Q: What does r2SCAN with semicore states give for an In atom (bonded to 6 O at 2.09 to 2.47 Å) in amorphous InGaZnO4 (defect-free, quenched sample 5) (remark: such values missed their lab check, which had only other elements; a learned potential made the glass)?
A: The ¹¹⁵In quadrupolar coupling constant C_Q is 163 MHz.

Task: estimate the HSE06 ΔSCF on r2SCAN+rVV10 geometries result for a C atom (bonded to 3 H and C; 1.8 Å below the adsorbate-free surface's top heavy atom) of intact adsorbed Hf(MeCp)2Me(OMe) on surface of dried amorphous SiO2, with exposed Si atoms under strain and 1.4 free OH per square nanometre (coverage 0.69 per nm²) (remark: not checked against measurements; one small patch, and a learned potential made the glass; the surface is metastable, as it has a lower form).
Answer: core-level C 1s binding-energy shift (relative to C bonded to 3 H and C in gaseous Hf(MeCp)2Me(OMe)) -0.63 eV